compound, case, theory, remark, result
amorphous In-Ga mixed oxide with a molar In-to-Ga ratio of 2:1, "In atom (bonded to 5 O; to 6 O without the defect; 2.11 Å from the defect) at an O vacancy (charge 0; the missing O was bonded to 2 In and 2 Ga; nearest metals In at 1.7 Å, Ga at 1.7 Å, In at 2.1 Å, Ga at 2.9 Å and Ga at 3.6 Å)", DFT-r2SCAN, "such values missed their lab check, which had only other elements; a learned potential made the glass; includes a lasting rearrangement of the glass", ¹¹⁵In C_Q 251 MHz; asymmetry parameter η of the electric field gradient tensor 0.40
amorphous In-Zn mixed oxide with a molar In-to-Zn ratio of 2:1, "In atom (bonded to 6 O; 3.99 Å from the defect) at an O vacancy holding one H (charge +1; as H on metal; the missing O was bonded to 3 In; nearest metals In at 2.1 Å, In at 2.2 Å, In at 2.5 Å, Zn at 3.1 Å and Zn at 3.1 Å)", HSE06 on r2SCAN geometries, "such values missed their lab check, which had only other elements; a learned potential made the glass", ¹¹⁵In C_Q -253 MHz
glassy In₂O₃, "In atom (bonded to 5 O at 2.03 to 2.21 Å), defect-free, quenched sample 7", HSE06 on r2SCAN geometries, "such values missed their lab check, which had only other elements; a learned potential made the glass", ¹¹⁵In C_Q -205 MHz
"amorphous mixed oxide of indium, gallium and zinc in the atomic proportions 3:1:1", "In atom (neighbours O at 2.11, 2.12, 2.18, 2.19 and 2.45 Å; H at 1.85 Å; nearest metal Zn at 3.18 Å; 1.85 Å from the defect) at an O vacancy holding one H (charge -1; as H on metal; the missing O was bonded to 3 In and 1 Zn; nearest metals In at 2.0 Å, Zn at 2.2 Å, In at 2.3 Å, In at 2.3 Å and Ga at 3.0 Å)", DFT-r2SCAN, "such values missed their lab check, which had only other elements; a learned potential made the glass; it may ionize in a larger cell; metals trap two of the electrons, and in HSE06 such forms are almost never as stable as charge +1; includes a lasting rearrangement of the glass", ¹¹⁵In C_Q 216 MHz; asymmetry parameter η of the electric field gradient tensor 0.80
amorphous In-Ga mixed oxide with a molar In-to-Ga ratio of 3:1, "In atom (bonded to 5 O; to 6 O without the defect; 3.43 Å from the defect) at an O vacancy with one H 3.2 Å away (charge -1; as H on metal; the missing O was bonded to 4 In; the metals nearest to the vacant site are In at 1.8 Å, In at 1.8 Å, In at 2.4 Å, In at 3.8 Å and In at 3.8 Å)", LAK on r2SCAN geometries, "such values missed their lab check, which had only other elements; a learned potential made the glass; metals trap two of the electrons, and in HSE06 such forms are almost never as stable as charge +1", ¹¹⁵In C_Q 302 MHz
amorphous In-Zn mixed oxide with a molar In-to-Zn ratio of 5:1, "In atom (neighbours O at 2.10, 2.16, 2.17, 2.19 and 2.63 Å; H at 1.77 Å; nearest metal Zn at 3.24 Å; 1.77 Å from the defect) at interstitial H (charge -1; as H on metal; nearest metals In at 1.8 Å, Zn at 1.9 Å, In at 2.8 Å, Zn at 2.9 Å and In at 2.9 Å)", DFT-r2SCAN, "such values missed their lab check, which had only other elements; a learned potential made the glass; usually not the lowest form at this charge", ¹¹⁵In C_Q -270 MHz; asymmetry parameter η of the electric field gradient tensor 0.68
"amorphous mixed oxide of indium, gallium and zinc in the atomic proportions 3:2:1", "In atom (bonded to 5 O and 1 H; to 5 O without the defect; 1.89 Å from the defect) at interstitial H (charge -1; as H on metal; nearest metals In at 1.9 Å, In at 1.9 Å, Zn at 2.3 Å, In at 2.7 Å and Ga at 3.3 Å)", DFT-r2SCAN, "such values missed their lab check, which had only other elements; a learned potential made the glass; usually not the lowest form at this charge", ¹¹⁵In C_Q -162 MHz; asymmetry parameter η of the electric field gradient tensor 0.15
amorphous In-Ga mixed oxide with a molar In-to-Ga ratio of 1:1, "In atom (bonded to 5 O at 2.05 to 2.48 Å), defect-free, quenched sample 7", HSE06 on r2SCAN geometries, "such values missed their lab check, which had only other elements; a learned potential made the glass", ¹¹⁵In C_Q 231 MHz
"amorphous mixed oxide of indium, gallium and zinc in the atomic proportions 4:1:1", "In atom (bonded to 6 O; to 5 O without the defect; 2.97 Å from the defect) at interstitial H (charge +1; as a hydroxyl; nearest metals Ga at 2.7 Å, Ga at 2.7 Å, In at 2.8 Å, In at 2.8 Å and In at 3.0 Å)", HSE06 on r2SCAN geometries, "such values missed their lab check, which had only other elements; a learned potential made the glass", ¹¹⁵In C_Q -223 MHz
amorphous In-Zn mixed oxide with a molar In-to-Zn ratio of 1:3, "In atom (bonded to 5 O; 2.84 Å from the defect) at interstitial H (charge +1; as a hydroxyl; nearest metals Zn at 2.3 Å, Zn at 2.5 Å, In at 2.8 Å, In at 2.8 Å and In at 3.0 Å)", LAK on r2SCAN geometries, "such values missed their lab check, which had only other elements; a learned potential made the glass; includes a lasting rearrangement of the glass; the sign means little, as η is near 1", ¹¹⁵In C_Q -190 MHz
amorphous In-Ga mixed oxide with a molar In-to-Ga ratio of 1:2, "In atom (bonded to 5 O; 3.03 Å from the defect) at an O vacancy with one H 4.3 Å away (charge +1; as H on metal; the missing O was bonded to 1 In and 2 Ga; the metals nearest to the vacant site are Ga at 1.9 Å, In at 2.0 Å, Ga at 2.3 Å, In at 2.9 Å and Ga at 3.5 Å)", DFT-r2SCAN, "such values missed their lab check, which had only other elements; a learned potential made the glass", ¹¹⁵In C_Q 304 MHz; asymmetry parameter η of the electric field gradient tensor 0.77
amorphous InGaZnO₄ generated with a cooling rate of 3 K/ps, "In atom (bonded to 5 O at 2.06 to 2.27 Å), defect-free, quenched sample 6", DFT-r2SCAN, "such values missed their lab check, which had only other elements; a learned potential made the glass", ¹¹⁵In C_Q -229 MHz; asymmetry parameter η of the electric field gradient tensor 0.36
amorphous In-Zn mixed oxide with a molar In-to-Zn ratio of 1:1, "In atom (bonded to 6 O; 3.51 Å from the defect) at interstitial H (charge -1; as H on metal; nearest metals In at 1.8 Å, In at 2.7 Å, Zn at 2.9 Å, In at 2.9 Å and Zn at 3.5 Å)", DFT-r2SCAN, "such values missed their lab check, which had only other elements; a learned potential made the glass; the structure isn't a minimum in HSE06; usually not the lowest form at this charge", ¹¹⁵In C_Q 91 MHz; asymmetry parameter η of the electric field gradient tensor 0.33
amorphous In-Zn mixed oxide with a molar In-to-Zn ratio of 1:2, "In atom (bonded to 6 O at 2.06 to 2.46 Å), defect-free, quenched sample 7", HSE06 on r2SCAN geometries, "such values missed their lab check, which had only other elements; a learned potential made the glass", ¹¹⁵In C_Q -283 MHz